crystal & system & functional & computed max. energy gap near EF [eV] & computed HOMO-LUMO energy gap ΔEHL [eV] \\
\hline
SiS & neutral S vacancy in a sheet, 48-atom cell & HSEsol & 0.971 & 0.971 \\